Simulation summary

Zr2Ti3N5 (Immm), neutral Ti vacancy (site 1 of 2), 50-atom cell
functional: DFT (r2SCAN)
density of states within about 0.4 eV of the Fermi level: 0.378 states/eV per atom

Sc-Zr-Pd compound Sc4ZrPd5 (#123)
functional: PET-MAD-S 1.6 (machine-learned potential)
volume: 18.0 Å³/atom

platinum silicide Pt3Si (#62), (1 0 0) facet, t_film = 13.8 Å
functional: r2SCAN+rVV10
density of states within about 0.2 eV of the Fermi level: 0.396 states/eV per atom

silver bismuth fluoride AgBi2F8 (#12), (1 1 0) facet, t_film = 7.0 Å
functional: DFT (PBEsol)
work function: 6.53 eV

Zr6TeSSe10 (#1)
functional: r2SCAN+rVV10
formation energy: -1.55 eV/atom

Ta4WC2N3 (#156), V(N)[0] (site 3 of 3), simulation box of 40 atoms
functional: DFT (PBEsol)
density of states within about 0.4 eV of the Fermi level: 0.374 states/eV per atom

scandium arsenide Sc2As (#129), (0 0 1) facet, t_film = 22.3 Å
functional: vdW-DF-cx
work function: 2.80 eV

Pd-Au-Al compound Pd5AuAl6 (#10), Au(Pd)[0] (site 2 of 3), 24 atoms per supercell, pure elements as reference
functional: DFT (PBEsol)
formation energy: 1.09 eV